Computed values

InSc3N4 (C2/m), at 1.5 GPa; PBE; volume per atom 11.8 Å³ per atom
CrTi2Zr2N5 (Immm), +4.5% uniaxial strain along [100], other dimensions held; PBEsol; computed band gap Eg 0.00 eV